hybrid DFT (HSE06) predicts that Au6LiAg in Cmmm (+1.5% uniaxial strain along [010], other dimensions held) has a theoretical E_gap of 0.0 eV.
hybrid DFT (HSE06) predicts that the Y-Pd-Zn compound Y3PdZn2 in P-3m1 has a D(E) averaged from about 0.2 eV below to about 0.2 eV above EF of 0.466 states/eV per atom, a Voigt–Reuss–Hill shear modulus of 34.20 GPa, an E_VRH of 88.29 GPa, an elastic tensor component C11 of 118.9 GPa, an elastic tensor component C12 of 50.95 GPa and an elastic tensor component C13 of 43.15 GPa.